DFT results

Formula & Symmetry & Theory & Remark & Near-Fermi-level density of states (DOS, window half-width ≈ 0.2 eV) [states/eV per atom] \\
\hline
BeCo2Ti & Fm-3m & DFT (PBE) & doubtful & 0.162 \\
CSi7 & Amm2 & DFT (r2SCAN) & - & 0.055 \\